First-principles data

Si0.5Ge0.5(100)-(2×1) with the dangling bond of every dimer atom saturated by one Cl, C atom (in CH3; bonded to 3 H, and to Si of the surface) of reacted AlMe3 (split into C2H6AlCl (with Cl from the slab, on Cl) and CH3 (on Si)), adsorbate coverage of 0.82 per nm² / r²SCAN+rVV10 (remark: one random arrangement of the alloy; other products may be lower) / bond distance R(C–H) 1.09 Å / carbon–silicon bond distance to the surface 1.86 Å / vertical distance above the highest heavy atom of the adsorbate-free surface -0.2 Å